{"formula": "NiPt3", "sg": "Pmmm", "xc": "r2SCAN", "absorption of a small sphere in water (400 to 700 nm) [μm²/μm³]": 13, "absorption of a small sphere in water (700 to 1350 nm) [μm²/μm³]": 2.7}
{"formula": "CaIn6Pd", "sg": "P4/mmm", "xc": "r2SCAN", "absorption of a small sphere in water (400 to 700 nm) [μm²/μm³]": 11, "absorption of a small sphere in water (700 to 1350 nm) [μm²/μm³]": 4.6}
{"formula": "Al4LaPd", "sg": "Cmcm", "xc": "r2SCAN", "absorption of a small sphere in water (400 to 700 nm) [μm²/μm³]": 14, "absorption of a small sphere in water (700 to 1350 nm) [μm²/μm³]": 4.5}
{"formula": "PdPtRh2", "sg": "P4mm", "xc": "r2SCAN", "absorption of a small sphere in water (400 to 700 nm) [μm²/μm³]": 7.7, "absorption of a small sphere in water (700 to 1350 nm) [μm²/μm³]": 1.5}
{"formula": "BrLa4P2Se", "sg": "P2/m", "xc": "r2SCAN+rVV10", "absorption of a small sphere in water (400 to 700 nm) [μm²/μm³]": 12, "absorption of a small sphere in water (700 to 1350 nm) [μm²/μm³]": 26}
{"formula": "CoNi8", "sg": "I4/mmm", "xc": "r2SCAN", "absorption of a small sphere in water (400 to 700 nm) [μm²/μm³]": 12, "absorption of a small sphere in water (700 to 1350 nm) [μm²/μm³]": 3.4}
{"formula": "IrNb14Pd", "sg": "Cmmm", "xc": "r2SCAN", "absorption of a small sphere in water (400 to 700 nm) [μm²/μm³]": 12, "absorption of a small sphere in water (700 to 1350 nm) [μm²/μm³]": 3.1}
{"formula": "NiPd6Ti2", "sg": "Fmmm", "xc": "r2SCAN", "absorption of a small sphere in water (400 to 700 nm) [μm²/μm³]": 9.4, "absorption of a small sphere in water (700 to 1350 nm) [μm²/μm³]": 3.4}
{"formula": "CuPd2Zn3", "sg": "P-3m1", "xc": "r2SCAN", "absorption of a small sphere in water (400 to 700 nm) [μm²/μm³]": 37, "absorption of a small sphere in water (700 to 1350 nm) [μm²/μm³]": 0.93}
{"formula": "InNi2Sc4Si4", "sg": "C2/m", "xc": "r2SCAN", "absorption of a small sphere in water (400 to 700 nm) [μm²/μm³]": 14, "absorption of a small sphere in water (700 to 1350 nm) [μm²/μm³]": 5.0}
{"formula": "Au6HfZn5", "sg": "P2/m", "xc": "r2SCAN", "absorption of a small sphere in water (400 to 700 nm) [μm²/μm³]": 13, "absorption of a small sphere in water (700 to 1350 nm) [μm²/μm³]": 3.1}
{"formula": "B2CaCo2", "sg": "Fddd", "xc": "r2SCAN", "absorption of a small sphere in water (400 to 700 nm) [μm²/μm³]": 19, "absorption of a small sphere in water (700 to 1350 nm) [μm²/μm³]": 4.8}
{"formula": "Co3NSn", "sg": "Fd-3m", "xc": "r2SCAN", "absorption of a small sphere in water (400 to 700 nm) [μm²/μm³]": 13, "absorption of a small sphere in water (700 to 1350 nm) [μm²/μm³]": 4.1}
{"formula": "Na3Pd3In2", "sg": "P-62m", "xc": "r2SCAN", "absorption of a small sphere in water (400 to 700 nm) [μm²/μm³]": 24, "absorption of a small sphere in water (700 to 1350 nm) [μm²/μm³]": 8.9}
{"formula": "AlMn2Ni", "sg": "I-4m2", "xc": "r2SCAN", "absorption of a small sphere in water (400 to 700 nm) [μm²/μm³]": 11, "absorption of a small sphere in water (700 to 1350 nm) [μm²/μm³]": 4.2}
{"formula": "Sn4Se3S2", "sg": "C2/m", "xc": "r2SCAN+rVV10", "absorption of a small sphere in water (400 to 700 nm) [μm²/μm³]": 8.9, "absorption of a small sphere in water (700 to 1350 nm) [μm²/μm³]": 8.5}
{"formula": "AuPd6Zn", "sg": "P4/mmm", "xc": "r2SCAN", "absorption of a small sphere in water (400 to 700 nm) [μm²/μm³]": 19, "absorption of a small sphere in water (700 to 1350 nm) [μm²/μm³]": 4.1}
{"formula": "CaCu6Sb4", "sg": "P-6", "xc": "r2SCAN", "absorption of a small sphere in water (400 to 700 nm) [μm²/μm³]": 15, "absorption of a small sphere in water (700 to 1350 nm) [μm²/μm³]": 5.3}
{"formula": "Co3Ru", "sg": "P-6m2", "xc": "r2SCAN", "absorption of a small sphere in water (400 to 700 nm) [μm²/μm³]": 8.1, "absorption of a small sphere in water (700 to 1350 nm) [μm²/μm³]": 2.5}
{"formula": "Ge3Nb4W", "sg": "I4/mcm", "xc": "r2SCAN", "absorption of a small sphere in water (400 to 700 nm) [μm²/μm³]": 11, "absorption of a small sphere in water (700 to 1350 nm) [μm²/μm³]": 4.0}
{"formula": "Au2RhSc", "sg": "I4/mmm", "xc": "r2SCAN", "absorption of a small sphere in water (400 to 700 nm) [μm²/μm³]": 9.9, "absorption of a small sphere in water (700 to 1350 nm) [μm²/μm³]": 5.2}
{"formula": "Ru3Ir5", "sg": "I-4m2", "xc": "r2SCAN", "absorption of a small sphere in water (400 to 700 nm) [μm²/μm³]": 6.4, "absorption of a small sphere in water (700 to 1350 nm) [μm²/μm³]": 2.0}
{"formula": "CuIn3Sc5", "sg": "P6_3/mcm", "xc": "r2SCAN", "absorption of a small sphere in water (400 to 700 nm) [μm²/μm³]": 24, "absorption of a small sphere in water (700 to 1350 nm) [μm²/μm³]": 6.4}
{"formula": "D022-Ga3Ti", "sg": "I4/mmm", "xc": "r2SCAN", "absorption of a small sphere in water (400 to 700 nm) [μm²/μm³]": 7.4, "absorption of a small sphere in water (700 to 1350 nm) [μm²/μm³]": 4.5}